* diamond-cubic Ge, complex of a substitutional Si atom and a substitutional Bi atom (Si_Ge–Bi_Ge), at the measured lattice, charge +1: DFT (r2SCAN) ⟨q_Bader⟩ over 3 Ge atoms at 3.0 Å from the defect centre -0.08 e, ⟨q_Bader⟩ over 3 Ge atoms at 3.4 Å from the defect centre -0.01 e, ⟨q_Bader⟩ over 6 Ge atoms at 4.1 Å from the defect centre 0.01 e, ⟨q_Bader⟩ over 3 Ge atoms at 5.0 Å from the defect centre 0.00 e